DFT results

| compound | symmetry | theory | density of states within about 0.4 eV of the Fermi energy [states/eV per atom] |
|---|---|---|---|
| Ga$_5$N$_2$P$_2$Sb | Cm | HSE06 | 0.110 |